When the band of the N-H stretch of NH bonded to two Hf and Mo (one mode per cell) at the reacting site after the step N-H* + MoO2Cl2 → N-MoO2Cl* + HCl on aminated monoclinic HfO2(001) with surface densities of 3.8 bridging NH2/nm² and 3.8 bridging OH/nm² (1.1 nm² cell) is calculated with rev-vdW-DF2 (remark: the product may have lower forms), the ⟨d⟩ of the stretching bonds is 1.027 Å.
When the band of the Si-O stretch of OH bonded to Si (mixed with the motion of the slab's own bonds; the higher in wavenumber of 2 such; one mode per cell) at the reacting site before the step Al-O-H* + HfCl4 → Al-O-HfCl3* + HCl (earlier: AlMe3 monomer binds at O-H and loses Me as CH4, then H2O replaces the grafted group's Me with OH, releasing CH4 (twice)) on (101)-oriented alpha-cristobalite SiO2 with 4.9 Q3 Si-OH surface sites per nm² (1.6 nm² cell) is calculated with r²SCAN+rVV10, the ⟨d⟩ of the stretching bonds is 1.615 Å, the Cartesian IFC between the bonded atoms in the bond direction is 29.0 eV/Å² and the weight of the assigned motion in the band is 72 %.
When the band of the N-H stretch of NH bonded to Hf and Si (one mode per cell) at the reacting site after the step N-H* + HfCl4 → N-HfCl3* + HCl on amorphous Si3N4 with 4.3 NH2/nm² and 4.3 NH/nm² (1.2 nm² cell) is calculated with rev-vdW-DF2 (remark: one small patch, and a learned potential made the glass; the product may have lower forms), the ⟨d⟩ of the stretching bonds is 1.023 Å.
We ran r²SCAN+rVV10 on the band of the C-C stretch of CH3 bonded to C (mixed with the rock of CH3 bonded to C; antisymmetric N-C stretch of CH2 bonded to C and N; the higher in wavenumber of 2 such; one mode per cell) at the reacting site before the step O-SiH2(NEt2)* + H2O → O-SiH2(OH)* + HNEt2 (earlier: SiH2(NEt2)2 binds at O-H and loses NEt2 as HNEt2) on a-InGaZnO4 (6.9 OH/nm²) (1.2 nm² cell) (remark: one small patch, and a learned potential made the glass) and found that its ⟨d⟩ of the stretching bonds is 1.521 Å, its Cartesian IFC between the bonded atoms in the bond direction is 18.3 eV/Å² and its weight of the assigned motion in the band is 48 %.
We ran r²SCAN+rVV10 on the band of the less bonded S-H stretch of hydrogen-bonded SH2 bonded to Zn (the lower in wavenumber of 2 such; one mode per cell) at the reacting site after the step S-H* + SiMe3(NMe2) → S-SiMe3* + HNMe2 on ZnS(110) (B3 structure) with a partially dissociated H2S layer (1:1 with surface Zn, one-third present as SH + H) (1.2 nm² cell) (remark: the product may have lower forms) and found that its ⟨d⟩ of the stretching bonds is 1.365 Å, its Cartesian IFC between the bonded atoms in the bond direction is 20.2 eV/Å² and its d(H···S) is 2.34 Å.
We ran HSE06-D3(BJ) on the band of the Al-N stretch of N bonded to Al and two C (one mode per cell) at the reacting site after the step Hf(NMe2)4 → Hf(NMe2)3* + NMe2* on bare (10-10) facet of AlN (0.9 nm² cell) (remark: the product may have lower forms) and found that its ⟨d⟩ of the stretching bonds is 1.878 Å.
We ran rev-vdW-DF2 on the band of the Si-O stretch of OH bonded to Si (mixed with the bend of OH bonded to Si; one mode per cell) at the reacting site after the step O-H* + HfCl4 → O-HfCl3* + HCl on Si(100)-(2×1), with one OH and one H on each dimer, and every OH on the same side of the row (1.2 nm² cell) (remark: the product may have lower forms) and found that its ⟨d⟩ of the stretching bonds is 1.683 Å.
We ran GGA-PBEsol on the band of the Ge-H stretch of GeH bonded to three Ge (one mode per cell) beside the reacting site before the step SiH4(g) → SiH3* + H* (at two bonded surface atoms (bare Ge and bare Ge)) on otherwise H-terminated Ge(110) (1.4 nm² cell) and found that its ⟨d⟩ of the stretching bonds is 1.558 Å.
When the band of the Mo-F stretch of F bonded to Mo (the lower in wavenumber of 2 such; one mode per cell) at the reacting site after the step O-H* + MoF6 → O-MoF5* + HF on hydroxylated α-Al2O3(0001) (15.3 bridging OH/nm²) (1.4 nm² cell) is calculated with rev-vdW-DF2 (remark: the product may have lower forms), the ⟨d⟩ of the stretching bonds is 1.906 Å.
When the band of the antisymmetric N-C stretch of CH3 bonded to N (mixed with the rock of CH3 bonded to N; the lower in wavenumber of 2 such; one mode per cell) at the reacting site before the step NMe2* + H* → HNMe2 (earlier: HNMe2 dissociates at a bond to H) on clean Ir(111) surface (1.0 nm² cell) is calculated with GGA-PBEsol, the ⟨d⟩ of the stretching bonds is 1.464 Å.
We ran r²SCAN+rVV10 on the band of the N-C stretch of CH2 bonded to two Mo and N (mixed with the N-C stretch of CH3 bonded to N; one mode per cell) at the reacting site after the step NMe2* → MeN=CH2* + H* (earlier: NMe2 is adsorbed alone) on clean Mo(110) surface (1.1 nm² cell) (remark: the product may have lower forms) and found that its ⟨d⟩ of the stretching bonds is 1.444 Å, its Cartesian IFC between the bonded atoms in the bond direction is 18.6 eV/Å² and its weight of the assigned motion in the band is 50 %.
We ran GGA-PBEsol on the band of the Mo-Cl stretch of Cl bonded to Mo (one mode per cell) at the reacting site after the step MoO2Cl2 → MoO2Cl* + Cl* on clean Cu(111) surface (0.9 nm² cell) (remark: the product may have lower forms) and found that its ⟨d⟩ of the stretching bonds is 2.248 Å.
When the band of the antisymmetric Si-C stretch of CH3 bonded to Si (mixed with the rock of CH3 bonded to Si; one mode per cell) at the reacting site after the step SiMe3(NMe2) → SiMe3* + NMe2* on bare (110) facet of InP (1.5 nm² cell) is calculated with r²SCAN+rVV10 (remark: the product may have lower forms), the ⟨d⟩ of the stretching bonds is 1.871 Å, the Cartesian IFC between the bonded atoms in the bond direction is 14.0 eV/Å² and the weight of the assigned motion in the band is 57 %.
We ran GGA-PBEsol on the band of the antisymmetric C-H stretch of CH3 bonded to Si (6 modes per cell) at the reacting site after the step O-H* + SiMe3(NMe2) → O-SiMe3* + HNMe2 on GaAs(110), with one OH on each top Ga and one H on each top As (1.4 nm² cell) (remark: the product may have lower forms) and found that its ⟨d⟩ of the stretching bonds is 1.104 Å.
When the band of the symmetric Co-O stretch of O bonded to three Co and Mo (mixed with the Mo-O stretch of O bonded to three Co and Mo; one mode per cell) at the reacting site after the step MoOCl4 → MoOCl3* + Cl* on clean Co(0001) surface (0.8 nm² cell) is calculated with GGA-PBEsol (remark: the product may have lower forms), the ⟨d⟩ of the stretching bonds is 2.141 Å.
We ran r²SCAN+rVV10 on the band of the Al-Cl stretch of Cl bonded to Al and Mo (mixed with the motion of the slab's own bonds; the lower in wavenumber of 2 such; 2 modes per cell) at the reacting site after the step MoCl4* → MoCl3* + Cl* (earlier: MoCl5 dissociates at its bond to Cl) on clean Al(111) surface (1.1 nm² cell) (remark: the product may have lower forms) and found that its ⟨d⟩ of the stretching bonds is 2.255 Å, its Cartesian IFC between the bonded atoms in the bond direction is 6.5 eV/Å² and its weight of the assigned motion in the band is 40 %.
When the band of the O-H stretch of hydrogen-bonded OH bonded to three Ti (the higher in wavenumber of 2 such; one mode per cell) at the reacting site after the step O-H* + MoO2Cl2 → O-MoO2Cl* + HCl on TiN(111) with one monolayer of O continuing the lattice at the next N sites, every third O carrying H (0.9 nm² cell) is calculated with r²SCAN+rVV10 (remark: an idealized termination; the product may have lower forms), the ⟨d⟩ of the stretching bonds is 0.978 Å, the Cartesian IFC between the bonded atoms in the bond direction is 41.7 eV/Å² and the d(H···O) is 1.89 Å.
When the band of the C-H stretch of CH3 bonded to Si and W (the lower in wavenumber of 2 such; 2 modes per cell) at the reacting site after the step SiMe3(NMe2) → SiMe3* + NMe2* on bare W(110) (1.1 nm² cell) is calculated with rev-vdW-DF2 (remark: the product may have lower forms), the ⟨d⟩ of the stretching bonds is 1.138 Å.
When the band of the antisymmetric Ru-C stretch of CH bonded to two C and Ru (mixed with the skeletal bend at CH bonded to two C and Ru; 2 modes per cell) at the reacting site after the step RuCp2 → C10H9Ru* + H* (RuCp2 dissociates at a C-H bond of a ring) on clean Ru(0001) surface (1.0 nm² cell) is calculated with GGA-PBEsol (remark: the product may have lower forms), the ⟨d⟩ of the stretching bonds is 2.169 Å.
We ran r²SCAN+rVV10 on the band of the Mo-Cl stretch of Cl bonded to Mo (one mode per cell) at the reacting site after the step MoO2Cl2 → MoO2Cl* + Cl* on bare bixbyite In2O3(111) (1.8 nm² cell) (remark: other bonds also changed, which the equation doesn't show; the product may have lower forms) and found that its ⟨d⟩ of the stretching bonds is 2.248 Å.